ordered AgInTe₁.₅Se₀.₅ [C2, monoclinic] by r²SCAN+D3(BJ) → atomic volume 31.9 Å³ per atom